First-principles data

Compound  Symmetry  System  Functional  Remark  Result
ZnRhZrMg  F-43m, cubic  (110) surface, 4.5 Å thin film  r2SCAN-L  -  density of states N(E) averaged over approximately E<sub>F</sub> ± 0.2 eV 1.141 states/eV per atom
BeP<sub>2</sub>  P4<sub>1</sub>2<sub>1</sub>2, tetragonal  (001) surface, 12.7 Å thin film  MGGAC  -  E<sub>vac</sub> − E<sub>CBM</sub> 3.94 eV
BaIrGa2  P63/mmc  -  GGA-PBEsol  -  calculated band gap E<sub>g</sub> 0.00 eV
Bi<sub>2</sub>CuFeO<sub>6</sub>  R3, rhombohedral  neutral bismuth monovacancy (V<sub>Bi</sub>) (site 2 of 2), 40-site supercell, all Δμ = 0 relative to the elemental phases  r²SCAN  not the ground state; doubtful  ΔE<sub>f</sub> 5.82 eV
MoNb<sub>2</sub>Ta<sub>4</sub>  Cmmm, orthorhombic  -  r²SCAN  -  density 13.17 g cm⁻³; mean distance to the closest neighbouring atom 2.688 Å; cell parameter a 5.226 Å; lattice parameter b 8.905 Å; lattice constant c 5.448 Å; Nb–neighbour distance averaged over the 4 closest atoms 2.597 Å
HfW2TiSi4  Pm  -  r²SCAN  -  density of states N(E) averaged over approximately E<sub>F</sub> ± 0.4 eV 0.395 states/eV per atom
Co<sub>4</sub>ScMgB<sub>4</sub>  P4/mmm, tetragonal  neutral boron-on-cobalt antisite (B<sub>Co</sub>), 40-atom host supercell  rVV10  -  density of states N(E) averaged over approximately E<sub>F</sub> ± 0.4 eV 0.469 states/eV per atom
PbIn<sub>2</sub>ThTe<sub>4</sub>  P2/m, monoclinic  bromine-for-tellurium substitution (Br<sub>Te</sub>) (next to 3 In, 2 Pb and 1 Th), 1 in every 16 substituted  r2SCAN+rVV10  doubtful: it includes the strain energy of another functional's geometry  substitution energy -0.41 eV